According to r2SCAN+rVV10, the N-decorated V_O near the interface between amorphous Al2O3 and monolayer WSe2 (within non-crystalline Al2O3, 1.7 Å from interface no. 1) (remark: one site in one model; shallow levels aren't counted) has an energetically favoured defect charge q throughout the energy gap of single-layer WSe2 of -1 e.
At the r2SCAN+rVV10 level, an N vacancy near the interface of h-BN on monolayer WSe2 (1.9 Å into the h-BN from interface 1, at a site bonded to 3 B) (remark: one site in one model; shallow levels aren't counted; includes a wider rearrangement of the stack) shows an energetically favoured defect charge q throughout the energy gap of single-layer WSe2 of 1 e.